Simulation summary

| formula | symmetry | system | functional | remark | hole mass (harmonic mean over directions) [m_e] |
|---|---|---|---|---|---|
| Bi2 O6 Sr1 Ti1 | No. 155 | - | DFT (PBEsol) | - | 0.565 |
| Si1 Sn1 | No. 160 | - | WC | doubtful: the gap is so narrow that the bands may be inverted | 0.062 |
| Ga1 O4 Sr1 Y1 | No. 107 | P = 8 GPa | DFT (LDA) | - | 1.615 |
| K1 La1 O6 Zr2 | No. 25 | - | DFT (r2SCAN) | doubtful | 2.082 |
| Mo1 Te4 W1 | - | atomically thin sheet | PW91 | - | 0.558 |
| Hf2 S3 Se3 Zr1 | No. 156 | biaxial ε∥ = -1.5%, (0001) plane | r2SCAN+D3(BJ) | doubtful: the gap is so narrow that the bands may be inverted | 0.265 |
| karrooite (MgTi2O5) | Cmcm | +1% biaxial strain in the (100) plane | DFT (r2SCAN) | doubtful | 1.121 |
| Rb3BrI2 | P-3m1 | on the lattice of K3BrI2 | WC | - | 1.054 |
| alpha-ZrNBr | - | - | DFT (r2SCAN) | doubtful | 0.728 |
| Cu3 Nb1 S2 Te2 | No. 35 | at the lattice parameters of Cu3NbSe2S2 | rSCAN | - | 0.409 |
| As1 I3 | No. 148 | P = 1 GPa | rev-vdW-DF2 | - | 0.798 |
| Cd1 Mg1 Se4 Zn2 | No. 156 | - | DFT (LDA) | - | 0.372 |